Calculated properties

Within vdW-DF2, antimony incorporated on the bismuth sublattice (SbBi) in ZrPd<sub>6</sub>Bi (P4/mmm, tetragonal) (1 out of 4) (remark: doubtful: it includes the strain energy of another functional's geometry) is found to have a substitution energy E<sub>sub</sub> of -0.3 eV.

Aluminum incorporated on the indium sublattice (AlIn) in Hf<sub>2</sub>Nb<sub>2</sub>In (I4/mmm, tetragonal) (1 out of 5) was studied in PBEsol, where its substitution energy E<sub>sub</sub> equals -0.1 eV.

Within HSE06, Re substituting for Hf in cotunnite HfO2 (Pnma) (1 in 8) (remark: doubtful) is found to have a substitution energy E<sub>sub</sub> of 8.1 eV.

Within vdW-DF2, tin incorporated on the antimony sublattice (SnSb) in Ba<sub>2</sub>SbTe<sub>5</sub> (I4mm, tetragonal) (1 out of 4) (remark: doubtful) is found to have a substitution energy E<sub>sub</sub> of -0.3 eV.

Within r²SCAN+SOC, La substituting for Sr in SrIrZn2 (R3m) (1 in 8) (remark: doubtful: it includes the strain energy of another functional's geometry) is found to have a substitution energy E<sub>sub</sub> of -0.6 eV.

Within r2SCAN, niobium incorporated on the tin sublattice (NbSn) in fluorite-type PtSn<sub>2</sub> (1 out of 16) (remark: doubtful) is found to have a substitution energy E<sub>sub</sub> of 0.1 eV.

Within r2SCAN, bismuth incorporated on the titanium sublattice (BiTi) in Ca<sub>4</sub>TiN<sub>4</sub> (P-1, triclinic) (1 out of 4) is found to have a substitution energy E<sub>sub</sub> of 6.7 eV.

Manganese incorporated on the niobium sublattice (MnNb) in HfNb<sub>2</sub>Mo<sub>3</sub> (P4/mmm, tetragonal) (1 out of 8) was studied in r2SCAN, where its substitution energy E<sub>sub</sub> equals 1.1 eV.